Computed values

Within PBEsol+D3, BaSrSeTe (space group No. 160) is found to have a formation enthalpy of -1.89 eV/atom.